Computed values

Formula; Case; Functional; Result
cluster of 5 W atoms on the bare NiAl(110) surface; most stable isomer not lying flat on the surface; r2SCAN+rVV10; "minimum W–W distance within the cluster 2.44 Å; d_min to surface Ni 2.44 Å; Bader charge transfer from the cluster to the support (positive when the cluster loses electrons) -0.68 e; total Hirshfeld spin moment of the cluster 0.0 Bohr magnetons; adhesion energy relative to the free cluster frozen in its supported geometry (positive = bound) 12.14 eV"
cluster of 2 tungsten atoms on the (101) face of α-cristobalite SiO2 bearing 4.9 silicon-hydrogen bonds per square nanometer; most stable isomer not lying flat on the surface; r2SCAN+rVV10; "minimum W–W distance within the cluster 2.11 Å; d_min to surface H 2.01 Å; Bader charge transfer from the cluster to the support (positive when the cluster loses electrons) 0.16 e; total Hirshfeld spin moment of the cluster 0.5 Bohr magnetons; adhesion energy relative to the free cluster frozen in its supported geometry (positive = bound) 0.79 eV"